1. Cu2In (space group #12): DFT-r2SCAN V/N 15 Å³/atom